DFT results

PtIr3Ge2Si2 [Amm2, orthorhombic] by r2SCAN => mean atomic volume 14.5 Å^3/atom